r2SCANh predicts that Zn3ZrTi2N6 (space group #33) has a static relative permittivity of 14.0.
hybrid DFT (HSE06) predicts that Sb4B2O9 (space group P21) has a static relative permittivity of 30.8.
Experiment gives HBO2 (II, P21/c) a static permittivity of 4.21 (ceramic, microwave frequency, cold sintered, 94.5% dense). DFT (r2SCAN) gives HBO2 (space group P21) a static relative permittivity of 6.4.
Measurements on SiC (phase not stated, 6-layer polytype) find a static permittivity of 9.7 (given for both 3C and 6H polytypes). r2SCANh gives SiC (space group #194) a static relative permittivity of 9.4.
DFT (r2SCAN) gives Mg2TaN3 (space group #36) a static relative permittivity of 9.2.
DFT (r2SCAN) gives BaZnO2 (space group P3121) a static relative permittivity of 13.6.
hybrid DFT (HSE06) gives Li2CuTaSe4 (space group #111) a static relative permittivity of 4.6.
DFT (r2SCAN) predicts that ordered Sr4BeGe0.5Si2.5B2O14 (space group #81) has a static relative permittivity of 9.9.
r2SCAN+rVV10 predicts that Ac2CuSbSe5 (space group #62) has a static relative permittivity of 30.2.
hybrid DFT (HSE06) predicts that Sc6WO12 (space group #148) has a static relative permittivity of 30.0.
DFT (r2SCAN) predicts that Ca2Zr7O16 (space group P-1) has a static relative permittivity of 23.0.
DFT (r2SCAN) predicts that LiNbWO6 (space group R3) has a static relative permittivity of 35.9.
r2SCAN+U, with HSE06's ε∞ gives AlCrV2O8 (space group #12) a static relative permittivity of 9.8.
DFT (r2SCAN) gives TiGeO4 (space group #65) a static relative permittivity of 56.0.
PBE0 gives NaScTi2O6 (space group R3) a static relative permittivity of 22.4.
r2SCANh gives LaAgO2 (space group #166) a static relative permittivity of 11.1.
DFT (r2SCAN) gives Ba2WO5 (space group P4mm) a static relative permittivity of 18.1.
PBE0 predicts that Ba4Ca2Si6O12(CN2)3N2 (space group #2) has a static relative permittivity of 11.1.
DFT (r2SCAN) predicts that LuB3O6 (space group Cc) has a static relative permittivity of 7.6.
DFT (r2SCAN) gives Ba2MoO5 (space group I4cm) a static relative permittivity of 16.7.
DFT (r2SCAN) gives wurtzite LaN a static relative permittivity of 17.4.
Measurements on NdTiTaO6 (Pnma) find a static permittivity of 43.1 (ceramic, at microwave frequency). r2SCANh gives NdTiTaO6 (space group C2) a static relative permittivity of 22.5.
Experimentally, PbS (Fm-3m) has a static permittivity of 169 (298 K). HSEsol gives rock-salt PbS a static relative permittivity of 218.3.
Experimentally, AlAs (zincblende, F-43m) has a static permittivity of 10. HSEsol predicts that WZ AlAs has a static relative permittivity of 10.2.